Simulation summary

Crystal & Symmetry & Case & Functional & Remark & Result \\
\hline
MgZnSe2 & P-4m2 & Ti on Mg's site, an ordered alloy & hybrid DFT (HSE06) & this method missed its lab check on levels & PL FWHM (300 K, hole capture, initial charge 0) 0.34 eV \\
InAl3P4 (indium aluminum phosphide) & P-43m & Al-site Sb, an ordered alloy & hybrid DFT (HSE06) & - & PL FWHM (300 K, electron capture, initial charge +2) 0.32 eV \\